DFT results

monoclinic La₂SiO₅ (010)/tetragonal CdZnTe₂ (100) [zincblende (110)] interface / r2SCAN+rVV10 / separation work 0.821 J/m² / shortest nearest-neighbor distance across the interface 2.24 Å / interfacial dipole energy -1.88 eV
IrW on amorphous HfO2 / r2SCAN (remark: a learned potential made the glass; this method failed a lab check: effective work function on HfO₂) / metal gate effective work function 4.25 eV
cubic Au (111)/monoclinic BiO₂ (111) interface, fit 2 / r2SCAN+rVV10 (remark: this method failed a lab check: work of separation) / separation work 1.23 J/m²
Fm-3m TiN(100) on P63/mmc Ti(0001), fit 2 / r2SCAN+rVV10 / separation work 3.37 J/m² / shortest nearest-neighbor distance across the interface 2.05 Å / contact potential difference -1.82 eV
MoN on amorphous HfSiO4 / r2SCAN with HSE06 band edges (remark: a learned potential made the glass; doubtful) / hole injection barrier 4.38 eV
Pnma BiCuS2(001) on Pnma GeSe(100) / r2SCAN+rVV10 with HSE06 band edges / barrier height for holes going from BiCuS₂ to GeSe -0.712 eV / barrier height for electrons going from GeSe to BiCuS₂ -0.842 eV
hexagonal Ru (0001)/trigonal Ta₂N (0001) interface / r2SCAN+rVV10 / separation work 6.30 J/m² / shortest nearest-neighbor distance across the interface 2.49 Å / contact potential difference 0.292 eV
cubic RbCl (100)/cubic PbTe (100) interface, fit 2 / r2SCAN+rVV10 / separation work 0.235 J/m² / shortest nearest-neighbor distance across the interface 3.11 Å / interfacial dipole energy -0.527 eV
HfO₂ (100) [Pca2₁] on hexagonal CdS (112̄0) / r2SCAN+rVV10 with HSE06 band edges / barrier height for holes going from HfO₂ to CdS -1.76 eV / barrier height for electrons going from CdS to HfO₂ 2.09 eV
hexagonal Sc₅Si₃ (101̄0)/cubic BaSnO₃ (110) interface / r2SCAN+rVV10 (remark: this method failed a lab check: work of separation) / separation work 3.60 J/m²
cubic PtAl (100) on monoclinic ZrO₂ (111̄) / r2SCAN+rVV10 with HSE06 band edges (remark: this method failed a lab check: a barrier's change between two metals on one substrate) / electron injection barrier 1.59 eV / hole injection barrier 3.61 eV
orthorhombic Y₃GaO₆ (110) on monoclinic Te₂O₅ (001) / r2SCAN+rVV10 with HSE06 band edges / barrier height for holes going from Y₃GaO₆ to Te₂O₅ 0.249 eV / barrier height for electrons going from Te₂O₅ to Y₃GaO₆ 2.35 eV